DFT (LDA) predicts that Nb7S12 (C2/m) has a density of states within about 0.4 eV of the Fermi energy of 0.553 states/eV per atom.
DFT (r2SCAN) predicts that YGa<sub>2</sub>AlN<sub>4</sub> (Pmm2) has a lattice parameter a of 3.293 Å, a cell length b of 6.864 Å and a c of 4.433 Å.
DFT (r2SCAN) predicts that a substitutional S impurity at the O site (S<sub>O</sub>) in double perovskite Ba<sub>2</sub>LiOsO<sub>6</sub> (16.7% S-doped) has a lattice parameter a of 8.455 Å, a mean shortest interatomic distance from the doping site of 2.329 Å and a volumetric strain based on volume per atom of 14.08 %.
MACE-MPA-0 (machine-learned potential) predicts that Ba<sub>9</sub>BiAs<sub>2</sub>O<sub>3</sub> (P-3m1) has a frequency of the highest optical mode at Γ in the computed cell of 209.2 cm-1.
DFT (r2SCAN) predicts that Cu substituting for Mn (site 2 of 3) in TaMn5Al4 (P4/mmm) (1 in 20) (remark: doubtful: the cells may be in different spin or electronic states, so their differences needn't come from the stated change) has a density of states within about 0.4 eV of the Fermi energy of 0.520 states/eV per atom, a spin polarization near the Fermi level of -30.10 % and a net spin magnetisation per cell of 45.66 μ_B.
HSE12 gives Au3Cu (Pm-3m) a density of states within about 0.4 eV of the Fermi energy of 0.225 states/eV per atom.
hybrid DFT (HSE06) predicts that Sr<sub>2</sub>Ag<sub>2</sub>Ge (C2/c) (remark: doubtful: it includes the strain energy of another functional's geometry) has an E<sub>f</sub> of -0.35 eV atom⁻¹.
OFR2 gives a neutral Si vacancy defect (Vac<sub>Si</sub>) (site 2 of 5) in WTi<sub>7</sub>Si<sub>5</sub>Ge<sub>3</sub> (Pm) (32-atom supercell, elemental reference states) (remark: doubtful: it includes the strain energy of another functional's geometry) a ΔE<sub>f</sub> of 1.82 eV.
DFT (r2SCAN) gives a (1 0 0)-oriented Ti<sub>2</sub>In<sub>5</sub> surface (P4/mbm) (14.9-Å-thick slab) a surface formation energy of 1.22 J/m2.
DFT (r2SCAN) gives a substitutional Li impurity at the Mg site (Li<sub>Mg</sub>) in CaMgScIn (F-43m) (1/8 substitution) a density of states within about 0.4 eV of the Fermi energy of 0.596 states/eV per atom.
r²SCAN+rVV10 gives a substitutional Fe impurity at the Ni site (Fe<sub>Ni</sub>) in NiB<sub>2</sub>SiO<sub>6</sub> (R-3) (1/7 substitution) a net spin magnetisation per cell of 16 μ_B and a maximum site-projected spin moment of 3.594 μ_B.
DFT (LDA) predicts that a substitutional Sb impurity at the Hg site (Sb<sub>Hg</sub>) in AgHg<sub>2</sub>AlS<sub>4</sub> (I-42m) (1/8 substitution) (remark: doubtful: it includes the strain energy of another functional's geometry) has an energy of substitution of 1.64 eV.